First-principles data

- trigonal TiTaN (P3m1, no. 156), Zr_Ti defect, 11.1% Zr: r2SCAN meta-GGA DOS near EF (about ±0.4 eV) 0.278 states/eV per atom
- HfWZn4 (F-43m): WC (remark: doubtful: the average over energy may be far from the value at the Fermi level itself, and can even change the other way) DOS near EF (about ±0.4 eV) 0.659 states/eV per atom
- monoclinic Fe₃Pd₄Ni (C2/m, no. 12), Co_Fe defect (next to 4 Fe and 8 Pd), 1 in 12: HSE06 hybrid DFT (remark: doubtful: the cell isn't fully relaxed) DOS near EF (about ±0.4 eV) 0.271 states/eV per atom, degree of spin polarisation around EF -32.60 %, net magnetic moment of the simulation cell (spin only) 48.58 μB, largest atomic spin magnetic moment 3.638 μB
- tetragonal Nb₈RhCo₂Sb₄ (I4̄2m, no. 121), V_Sb⁰ defect, 30-atom cell: DFT-LDA DOS near EF (about ±0.4 eV) 0.887 states/eV per atom
- hexagonal LaAuSi (P6₃mc, no. 186), Au_Si⁰ defect, 24-atom cell: optB88-vdW DOS near EF (about ±0.4 eV) 0.580 states/eV per atom
- orthorhombic Hf₃In₅ (Cmmm, no. 65): optB88-vdW DOS near EF (about ±0.4 eV) 0.526 states/eV per atom
- tetragonal SrPt₂Cd₄ (P4₂/mnm, no. 136), Pd_Pt defect, 1 in 8: DFT (PBEsol) DOS near EF (about ±0.4 eV) 0.365 states/eV per atom
- MnFe5Ni6 (P4/mmm): DFT (PBEsol) DOS near EF (about ±0.4 eV) 0.945 states/eV per atom, degree of spin polarisation around EF -4.46 %, largest atomic spin magnetic moment 2.562 μB
- orthorhombic distrontium copper trioxide (Sr₂CuO₃) (Immm, no. 71), H_O defect (next to 1 Cu), 1 in 15: DFT (PBEsol) DOS near EF (about ±0.4 eV) 0.174 states/eV per atom
- orthorhombic ordered HfZr₀.₅Ti₀.₅N (Amm2, no. 38), Hf_Zr⁰ defect, 24-atom cell: HSE06 hybrid DFT DOS near EF (about ±0.4 eV) 0.342 states/eV per atom
- RhNiCu2Al4 (C2): DFT (PBEsol) DOS near EF (about ±0.4 eV) 0.317 states/eV per atom
- triclinic Ca₃Mg₇In₄ (P1̄, no. 2), Ca_Mg⁰ defect (next to 2 Ca, 3 In and 5 Mg), 28-atom cell: r²SCAN+D3(BJ)+SOC DOS near EF (about ±0.4 eV) 0.462 states/eV per atom
- trigonal ZrNb₃CN₃ (P3m1, no. 156), P_N defect (site 1 of 3), 1 in 12: HSE06 hybrid DFT DOS near EF (about ±0.4 eV) 0.306 states/eV per atom
- CrRu5 (Cm): HSE06 hybrid DFT DOS near EF (about ±0.4 eV) 0.701 states/eV per atom
- trigonal Ba₅V₅O₁₄ (P3̄m1, no. 164), Ta_V defect (site 2 of 3), 1 in 5: r²SCAN+rVV10 DOS near EF (about ±0.4 eV) 0.234 states/eV per atom, degree of spin polarisation around EF 92.42 %, net magnetic moment of the simulation cell (spin only) 7 μB, largest atomic spin magnetic moment 1.771 μB
- trigonal Hf₇ZrC₃N₅ (P3m1, no. 156), O_N defect (site 1 of 5), 20% O: HSE06 hybrid DFT DOS near EF (about ±0.4 eV) 0.211 states/eV per atom